DFT-r2SCAN run on monoclinic palladium(II) disulfate (space group P2₁/c) finished: rms displacement along one axis at 298 K (Pd) = 0.094 Å, rms displacement along one axis at 298 K (S) = 0.092 Å, rms displacement along one axis at 298 K (O) = 0.121 Å
DFT-r2SCAN run on monoclinic GdWO₄Cl (space group C2/m) finished: rms displacement along one axis at 298 K (Gd) = 0.086 Å, rms displacement along one axis at 298 K (W) = 0.086 Å, rms displacement along one axis at 298 K (O) = 0.125 Å, rms displacement along one axis at 298 K (Cl) = 0.143 Å
r2SCAN+U run on triclinic CaVF₆ (space group P-1) finished: rms displacement along one axis at 298 K (Ca) = 0.134 Å, rms displacement along one axis at 298 K (V) = 0.120 Å, rms displacement along one axis at 298 K (F) = 0.171 Å
DFT-r2SCAN run on orthorhombic Li₂Ga₂GeS₆ (space group Fdd2) finished: rms displacement along one axis at 298 K (Li) = 0.208 Å, rms displacement along one axis at 298 K (Ga) = 0.110 Å, rms displacement along one axis at 298 K (Ge) = 0.103 Å, rms displacement along one axis at 298 K (S) = 0.121 Å
DFT-r2SCAN run on beta-B2O3 (space group Cmc21) finished: rms displacement along one axis at 298 K (B) = 0.056 Å, rms displacement along one axis at 298 K (O) = 0.058 Å
r2SCAN+rVV10 run on Mg2MnTe3 (space group Cc) finished: rms displacement along one axis at 298 K (Mg) = 0.144 Å, rms displacement along one axis at 298 K (Mn) = 0.140 Å, rms displacement along one axis at 298 K (Te) = 0.132 Å
r2SCAN+U run on monoclinic Ni₃TeO₈ (space group P2) finished: rms displacement along one axis at 298 K (Ni) = 0.058 Å, rms displacement along one axis at 298 K (Te) = 0.051 Å, rms displacement along one axis at 298 K (O) = 0.073 Å
DFT-r2SCAN run on tetragonal AgAlGeS₄ (space group I-4) finished: rms displacement along one axis at 298 K (Ag) = 0.153 Å, rms displacement along one axis at 298 K (Al) = 0.101 Å, rms displacement along one axis at 298 K (Ge) = 0.099 Å, rms displacement along one axis at 298 K (S) = 0.112 Å